Simulation summary

r²SCAN+rVV10 gives a Cl atom (in Cl3Mo; bonded to Mo; accepting an H bond from O; one of 3 alike) of the adsorbed product of the step O-H* + O-MoCl4* → (O)2MoCl3* + HCl (earlier: MoCl5 binds at O-H and loses Cl as HCl) on amorphous SiO2 with 4.1 OH per nm² (coverage 0.69 per nm²) (remark: one small patch, and a learned potential made the glass; the surface is metastable, as it has a lower form; the product may have lower forms) a d(Cl–Mo) of 2.34 angstrom, an accepted H-bond length (H···acceptor, O donor) of 2.50 angstrom and a vertical position with respect to the top non-H surface atom prior to adsorption of -0.3 angstrom.
r²SCAN+rVV10 gives a Cl atom (bonded to Mo, and to In of the surface) of intact adsorbed MoO2Cl2 on In0.5Ga0.5As(110) (clean surface) (θ = 0.69 nm⁻²) (remark: the alloy is an ordered stand-in) a d(Cl–Mo) of 2.48 angstrom, a Cl–In(surf) bond length of 2.77 angstrom and a vertical position with respect to the top non-H surface atom prior to adsorption of 1.1 angstrom.